Task: estimate the r²SCAN+rVV10 on rev-vdW-DF2 geometries result for an ordered monolayer of the phosphonic acid C11H23O3P (R-PO(OH)2 → RPO3H* + ½ H2, R = undec-10-enyl) on bare Rh(111) substrate (remark: not checked against measurements; a small difference, which magnifies errors).
Answer: ΔE_rxn per additional molecule for a coverage change from 3.22 to 4.02 nm⁻² (exothermic if negative) -3.0 eV and ΔE_rxn per additional molecule for a coverage change from 4.02 to 4.60 nm⁻² (exothermic if negative) -1.9 eV

Task: estimate the optB88-vdW on rev-vdW-DF2 geometries result for an ordered monolayer of the amine C12H27N (R-NH2 → RNH2*, R = dodecyl) on hexagonal La2O3, clean (0001) surface (remark: not checked against measurements; a small difference, which magnifies errors).
Answer: ΔE_rxn per additional molecule for a coverage change from 2.99 to 3.74 nm⁻² (exothermic if negative) -2.3 eV and ΔE_rxn per additional molecule for a coverage change from 3.74 to 4.99 nm⁻² (exothermic if negative) -0.6 eV

Task: estimate the r²SCAN+rVV10 on rev-vdW-DF2 geometries result for an ordered monolayer of the thiol C18H38S (R-SH → RS* + H*, R = octadecyl, H* on a surface anion) on bare tetragonal SrTiO3(001), SrO-ended (remark: not checked against measurements; a small difference, which magnifies errors; at one density or more, protons moved, so the layer isn't quite the equation's product).
Answer: ΔE_rxn per additional molecule for a coverage change from 3.30 to 4.95 nm⁻² (exothermic if negative) -2.3 eV

Task: estimate the r²SCAN+rVV10 on rev-vdW-DF2 geometries result for an ordered monolayer of the phosphonic acid C12H24F3O3P (R-PO(OH)2 → RPO3H* + ½ H2, R = 12,12,12-trifluorododecyl) on bare Cu(100) substrate (remark: not checked against measurements; a small difference, which magnifies errors).
Answer: ΔE_rxn per additional molecule for a coverage change from 3.16 to 3.94 nm⁻² (exothermic if negative) -3.5 eV and ΔE_rxn per additional molecule for a coverage change from 3.94 to 4.51 nm⁻² (exothermic if negative) -3.3 eV

Q: What does BEEF-vdW on rev-vdW-DF2 geometries give for an ordered monolayer of the carboxylic acid C13H23F3O2 (R-COOH → RCOO* + H*, R = 12,12,12-trifluorododecyl, H* on a surface anion) on clean rutile SnO2(110) (remark: not checked against measurements; sensitive to the slab's thickness; a small difference, which magnifies errors; at one density or more, not every molecule is bonded to the surface; at one density or more, protons moved, so the layer isn't quite the equation's product)?
A: The ΔE_rxn per additional molecule for a coverage change from 3.11 to 4.66 nm⁻² (exothermic if negative) is -1.0 eV.

Task: estimate the r²SCAN+rVV10 on rev-vdW-DF2 geometries result for an ordered monolayer of the phosphonic acid C7H9O3P (R-PO(OH)2 → RPO3H* + H*, R = benzyl, H* on a surface anion) on clean rutile TiO2(110) (remark: not checked against measurements; sensitive to the slab's thickness; a small difference, which magnifies errors; at one density or more, not every molecule is bonded to the surface; at one density or more, protons moved, so the layer isn't quite the equation's product).
Answer: ΔE_rxn per additional molecule for a coverage change from 3.49 to 5.23 nm⁻² (exothermic if negative) -1.0 eV

Task: estimate the BEEF-vdW on rev-vdW-DF2 geometries result for an ordered monolayer of the carboxylic acid C12H24O2 (R-COOH → RCOO* + ½ H2, R = undecyl) on bare NiAl(110) (remark: not checked against measurements; a small difference, which magnifies errors).
Answer: ΔE_rxn per additional molecule for a coverage change from 3.46 to 4.33 nm⁻² (exothermic if negative) -2.5 eV

Q: What does rev-vdW-DF2 give for an ordered monolayer of the amine C4H11N (R-NH2 → RNH2*, R = butyl) on bare Al(111) substrate (remark: not checked against measurements; a thicker slab binds a little more weakly; a small difference, which magnifies errors)?
A: The ΔE_rxn per additional molecule for a coverage change from 3.63 to 4.15 nm⁻² (exothermic if negative) is -0.4 eV and the ΔE_rxn per additional molecule for a coverage change from 4.15 to 4.84 nm⁻² (exothermic if negative) is -0.8 eV.

Task: estimate the BEEF-vdW on rev-vdW-DF2 geometries result for an ordered monolayer of the alcohol C10H5F17O (R-OH → RO* + ½ H2, R = 1H,1H,2H,2H-perfluorodecyl) on bare Pt(111) substrate (remark: not checked against measurements; a small difference, which magnifies errors).
Answer: ΔE_rxn per additional molecule for a coverage change from 2.50 to 3.00 nm⁻² (exothermic if negative) 0.7 eV and ΔE_rxn per additional molecule for a coverage change from 3.00 to 3.75 nm⁻² (exothermic if negative) 0.0 eV

Q: What does rev-vdW-DF2 give for an ordered monolayer of the thiol C10H5F17S (R-SH → RS* + H*, R = 1H,1H,2H,2H-perfluorodecyl, H* on a surface anion) on clean MgO(100) surface (remark: not checked against measurements; a small difference, which magnifies errors; at one density or more, protons moved, so the layer isn't quite the equation's product)?
A: The ΔE_rxn per additional molecule for a coverage change from 2.84 to 3.25 nm⁻² (exothermic if negative) is -0.9 eV and the ΔE_rxn per additional molecule for a coverage change from 3.25 to 3.79 nm⁻² (exothermic if negative) is -1.8 eV.

Q: What does r²SCAN+rVV10 on rev-vdW-DF2 geometries give for an ordered monolayer of the thiol C11H22S (R-SH → RS* + H*, R = undec-10-enyl, H* on a surface anion) on clean wurtzite ZnO(10-10) (remark: not checked against measurements; a small difference, which magnifies errors)?
A: The ΔE_rxn per additional molecule for a coverage change from 2.98 to 3.98 nm⁻² (exothermic if negative) is -2.5 eV and the ΔE_rxn per additional molecule for a coverage change from 3.98 to 4.47 nm⁻² (exothermic if negative) is -1.9 eV.

Task: estimate the BEEF-vdW on rev-vdW-DF2 geometries result for an ordered monolayer of the phosphonic acid C7H9O3P (R-PO(OH)2 → RPO3H* + H*, R = benzyl, H* on a surface anion) on clean AlN(10-10) surface (remark: not checked against measurements; a small difference, which magnifies errors; at one density or more, protons moved, so the layer isn't quite the equation's product; at one density or more, the molecules pull a cation off the surface, and may etch it).
Answer: ΔE_rxn per additional molecule for a coverage change from 3.24 to 4.32 nm⁻² (exothermic if negative) -2.9 eV

Task: estimate the BEEF-vdW on rev-vdW-DF2 geometries result for an ordered monolayer of the phosphonic acid C6H7O3P (R-PO(OH)2 → RPO3H* + H*, R = phenyl, H* on a surface anion) on bare α-Al2O3(1-102) (remark: not checked against measurements; a small difference, which magnifies errors; at one density or more, protons moved, so the layer isn't quite the equation's product).
Answer: ΔE_rxn per additional molecule for a coverage change from 2.74 to 4.11 nm⁻² (exothermic if negative) -3.6 eV